DFT results

Within DFT-HSE06, the cesium sodium zinc oxide Cs2Na4Zn2O5 (#136) is found to have a computed lowest direct bandgap of 3.08 eV. Mg2(BO3)F (#62) was studied in DFT-HSE06, where its computed lowest direct bandgap equals 6.63 eV. Within derived from the RPA on the spins' coupling (on r2SCAN+U's orbitals), NiAsO3 (#162) is found to have a ΔE_RPA = E(FM) − E(lowest antiparallel order) of 7.8 meV per magnetic atom. Within r2SCAN+rVV10, Na3Mg2SbS6 (#12) is found to have a bulk elastic modulus of 52 GPa. The (011) surface of CoAlSi (P21/m) (no spin) was studied in DFT-r2SCAN, where its WF equals 4.41 eV. Within derived from r2SCAN and from the RPA on formation and cohesion (on r2SCAN's orbitals), the strontium scandium gallium oxide Sr2ScGaO5 (#46) is found to have a RPA correction to the DFT formation energy of -0.05 eV per atom. DyFeC2 (Amm2) was studied in DFT-r2SCAN, where its heat of formation equals -0.30 eV per atom. stannite Cu2ZnGeS4 (I-42m) was studied in the RPA on the bulk modulus (on r2SCAN's orbitals), where its B0 (RPA) equals 79.1 GPa. the Y-V-Ga compound YV2Ga4 (#139) was studied in DFT-r2SCAN, where its rigidity modulus equals 71 GPa and its tensile modulus equals 174 GPa. Within r2SCAN+rVV10, the AgIn3As2Se2 (001) surface (#115) is found to have an ionization potential of 5.84 eV. Within DFT-r2SCAN, AlSiCN (#26) is found to have a heat of formation of -0.84 eV per atom. Within DFT-r2SCAN, PbPo (Fm-3m) is found to have a mass density of 9.33 g cm⁻³, a decomposition energy ΔEd (compound minus competing phases) of -159 meV/atom and a crystal binding energy relative to isolated atoms of 2.85 eV per atom. In experiments on it, the density is 9.6 g/cm³ (halite).